Calculated properties

compound; case; method; remark; harmonic frequency [1/cm]; anharmonic frequency (Morse estimate) [1/cm]; harmonic wavenumber ν̃ of the deuterated analogue (D instead of H) [1/cm]
amorphous SiO2 with 4.1 OH per nm²; band of the symmetric C-H stretch of CH2 bonded to C and Si (one mode per cell) at the reacting site after the step O-H* + O-Si(nPr)Cl2* → (O)2Si(nPr)Cl* + HCl (earlier: Si(nPr)Cl3 binds at O-H and loses Cl as HCl), 1.5 nm² cell; r2SCAN+rVV10; "such values missed their lab check in r2SCAN+rVV10; one small patch, and a learned potential made the glass; the product may have lower forms"; 3000; 2870; 2181